Crystal	Symmetry	Case	Functional	Density of states within about 0.2 eV of the Fermi level [states/eV per atom]
Ti6CN2O3	C2/m	(100) surface, 19.1 Å film	HSE06 hybrid DFT	0.361
orthorhombic Ti<sub>2</sub>Sn (0 0 1)	Cmcm	8.9 Å thick	BEEF-vdW	1.528